InAs (#216), in shear on (110) along [001], other stresses relaxed | DFT-PBEsol (remark: the same calculation in r2SCAN missed its lab check) | theoretical shear strength at the first true-stress peak 7.82 GPa